We ran DFT-LDA on a neutral silicon antisite on the tin site (Si(Sn)) in CdSnSiO5 [C2/c] (48 atoms per supercell, pure elements as reference) (remark: doubtful: it includes the strain energy of another functional's geometry) and found that its defect formation energy is -2.78 eV.

We ran HSE06 hybrid DFT on a neutral silver vacancy (V(Ag)) in CaAg2 [Imma] (24-atom supercell, Ag-rich conditions) (remark: doubtful: it includes the strain energy of another functional's geometry) and found that its defect formation energy is 0.45 eV.

We ran DFT (PBEsol) on a neutral oxygen vacancy (V(O)) (next to 2 Hf) in europium hafnate pyrochlore (44 atoms per supercell, pure elements as reference) and found that its defect formation energy is 2.12 eV.

We ran DFT-LDA on a neutral strontium vacancy (V(Sr)) (4-fold site) in Sr6ZnBi2 [P31m] (27 atoms per supercell, pure elements as reference) (remark: doubtful: it includes the strain energy of another functional's geometry) and found that its defect formation energy is 1.01 eV.

We ran r2SCAN meta-GGA on a neutral selenium vacancy (V(Se)) (site 2 of 6) in YTlP2Se6 [P2_1] (40 atoms per supercell, pure elements as reference) and found that its defect formation energy is 0.84 eV.

When a neutral O interstitial in Sn3Se4 [R-3m] (28-atom cell, Se-rich) is calculated with optPBE-vdW (remark: doubtful: it includes the strain energy of another functional's geometry), the defect formation energy is -0.36 eV.

We ran SevenNet-0 (machine-learned potential) on a neutral nitrogen vacancy (Vac(N)) (site 1 of 2) in Sr3VN3 [Cmcm] (28 atoms per supercell, pure elements as reference) and found that its defect formation energy is 3.68 eV.

We ran r2SCAN+SOC on a neutral nitrogen interstitial defect (N(i)) in Ni3InSn5 [P6/mmm] (27 atoms per supercell, pure elements as reference) (remark: doubtful: it includes the strain energy of another functional's geometry) and found that its defect formation energy is 1.12 eV.

When a neutral scandium vacancy (V(Sc)) in ScTi3As2 [I4mm] (30 atoms per supercell, pure elements as reference) is calculated with AM05 (remark: doubtful: it includes the strain energy of another functional's geometry), the defect formation energy is 3.66 eV.

When a neutral Si-on-Co antisite (next to 2 Hf and 6 Si) in Hf3Co2Ni2Si5 [Pmm2] (24-atom cell, from the pure elements) is calculated with HSE06 hybrid DFT (remark: doubtful: it includes the strain energy of another functional's geometry), the defect formation energy is -0.01 eV.

When a neutral lanthanum antisite on the silver site (La(Ag)) in La2AgSi [P2_1/m] (32 atoms per supercell, pure elements as reference) is calculated with r2SCAN+SOC (remark: doubtful: it includes the strain energy of another functional's geometry), the defect formation energy is 0.66 eV.

We ran r2SCAN meta-GGA on a neutral gold antisite on the bismuth site (Au(Bi)) in MgAu5Bi [P4/mmm] (28 atoms per supercell, pure elements as reference) and found that its defect formation energy is 0.27 eV.

When a neutral O vacancy in CsBiO2 [C2/c] (32-atom cell, from the pure elements) is calculated with MACE-MPA-0 (machine-learned potential), the defect formation energy is 3.06 eV.

When a neutral indium antisite on the aluminum site (In(Al)) (next to 4 As) in In4Al4P3As5 [Cm] (32 atoms per supercell, pure elements as reference) is calculated with vdW-DF2 (remark: doubtful: it includes the strain energy of another functional's geometry), the defect formation energy is 1.72 eV.

When a neutral Se interstitial in Ta2W2Se7Te [Pm] (24-atom cell, from the pure elements) is calculated with rev-vdW-DF2 (remark: doubtful: it includes the strain energy of another functional's geometry), the defect formation energy is 2.11 eV.

When a neutral tungsten antisite on the niobium site (W(Nb)) in NbWS4 [P1] (36 atoms per supercell, pure elements as reference) is calculated with SG4 (remark: doubtful: it includes the strain energy of another functional's geometry), the defect formation energy is 0.70 eV.